Computed values

Formula & Functional & Remark & ΔE_O [eV] \\
\hline
(0001) surface of osmium strained by −2% and held at 230 °C under a pressure of 10000 Pa & VASP (RPBE) & counted from water less hydrogen & 0.17 \\
Rh(111) at 120 °C and 100 Pa & RPBE & counted from water less hydrogen & 0.67 \\